Simulation summary

| crystal | symmetry | functional | result |
|---|---|---|---|
| Mg4GaSn2 | I4/mmm | r²SCAN | Mg–Ga nearest-neighbor distance 3.00 angstrom; Mg–Sn nearest-neighbor distance 3.00 angstrom |
| C15H10F2N2O5 | Pc | r2SCAN+rVV10 | H–N nearest-neighbor distance 1.02 angstrom; C–H nearest-neighbor distance 1.08 angstrom; C–O nearest-neighbor distance 1.22 angstrom; O–N nearest-neighbor distance 1.22 angstrom; C–F nearest-neighbor distance 1.33 angstrom; distance between nearest carbon atoms 1.38 angstrom |
| AcGeBO5 | P3121 | r²SCAN | B–O nearest-neighbor distance 1.47 angstrom; Ge–O nearest-neighbor distance 1.72 angstrom; Ac–O nearest-neighbor distance 2.47 angstrom |
| NaPuSeS | R3m | r²SCAN | Pu–S nearest-neighbor distance 2.82 angstrom; Pu–Se nearest-neighbor distance 2.93 angstrom; Na–S nearest-neighbor distance 3.00 angstrom |
| Ag4Au2Ga | P-1 | r²SCAN | Au–Ga nearest-neighbor distance 2.76 angstrom; distance between nearest silver atoms 2.82 angstrom |
| Sc2AsBrCl | P3m1 | r2SCAN+rVV10 | Sc–As nearest-neighbor distance 2.65 angstrom; Sc–Cl nearest-neighbor distance 2.66 angstrom; Sc–Br nearest-neighbor distance 2.77 angstrom |
| MnInPuCl6 | P-31c | r2SCAN+U | Mn–Cl nearest-neighbor distance 2.56 angstrom; Pu–Cl nearest-neighbor distance 2.74 angstrom; In–Cl nearest-neighbor distance 3.19 angstrom |
| Ca2MgN | R-3m | r²SCAN | Ca–N nearest-neighbor distance 2.39 angstrom; distance between nearest magnesium atoms 3.53 angstrom |
| Nb4BBi2 | I4/m | r²SCAN | distance between nearest boron atoms 2.15 angstrom; Nb–B nearest-neighbor distance 2.40 angstrom; Nb–Bi nearest-neighbor distance 2.95 angstrom |
| TiVAl6 | P4/mmm | r²SCAN | distance between nearest aluminum atoms 2.67 angstrom; Ti–Al nearest-neighbor distance 2.67 angstrom; V–Al nearest-neighbor distance 2.67 angstrom |
| Ir3Zn | I4/mmm | r²SCAN | distance between nearest iridium atoms 2.70 angstrom; Ir–Zn nearest-neighbor distance 2.70 angstrom |
| Mg2Ir5AlSi2 | P4/mbm | r²SCAN | Ir–Si nearest-neighbor distance 2.34 angstrom; Ir–Al nearest-neighbor distance 2.61 angstrom; Mg–Si nearest-neighbor distance 2.68 angstrom |
| Y6PdBi2 | P-62m | r2SCAN+rVV10 | Y–Pd nearest-neighbor distance 2.90 angstrom; Y–Bi nearest-neighbor distance 3.27 angstrom |
| In3NpCl6 | P21/c | r2SCAN+U | Np–Cl nearest-neighbor distance 2.75 angstrom; In–Cl nearest-neighbor distance 3.00 angstrom |
| C11H11FN2OS | P-1 | r2SCAN+rVV10 | C–S nearest-neighbor distance 1.69 angstrom |
| NbV5Mn6 | Cmmm | r²SCAN | V–Mn nearest-neighbor distance 2.57 angstrom; Nb–Mn nearest-neighbor distance 2.62 angstrom |
| Ba3TiBi3 | Cmce | r2SCAN+rVV10 | Ti–Bi nearest-neighbor distance 2.78 angstrom; Ba–Bi nearest-neighbor distance 3.48 angstrom; Ba–Ti nearest-neighbor distance 3.55 angstrom |
| MnCrO4 | Cmcm | r2SCAN+U | Cr–O nearest-neighbor distance 1.62 angstrom; Mn–O nearest-neighbor distance 2.08 angstrom |
| Ra2PoO | P4/nmm | r2SCAN+rVV10 | Ra–O nearest-neighbor distance 2.52 angstrom; Ra–Po nearest-neighbor distance 3.72 angstrom |
| monoclinic MnV2O6 | - | r2SCAN+U | V–O nearest-neighbor distance 1.67 angstrom; Mn–O nearest-neighbor distance 2.08 angstrom |
| FePd3Au | C2/c | r²SCAN | Fe–Pd nearest-neighbor distance 2.72 angstrom; distance between nearest palladium atoms 2.74 angstrom; Pd–Au nearest-neighbor distance 2.75 angstrom |
| CsSr2GaO4 | Cmcm | r²SCAN | Ga–O nearest-neighbor distance 1.82 angstrom; Sr–O nearest-neighbor distance 2.48 angstrom; Cs–O nearest-neighbor distance 3.16 angstrom |
| Ni2Ge | P63/mmc | r²SCAN | Ni–Ge nearest-neighbor distance 2.30 angstrom; distance between nearest nickel atoms 2.52 angstrom |
| MnFe2Zn6 | C2/m | r²SCAN | distance between nearest iron atoms 2.47 angstrom; Mn–Fe nearest-neighbor distance 2.55 angstrom; Mn–Zn nearest-neighbor distance 2.55 angstrom; Fe–Zn nearest-neighbor distance 2.57 angstrom; distance between nearest zinc atoms 2.58 angstrom |